Computed values

the Ba2CaCu2ZnO6 (101) surface in P4/mmm (3.7-Å-thick slab) was studied in DFT (r2SCAN), where its work function φ equals 3.71 eV.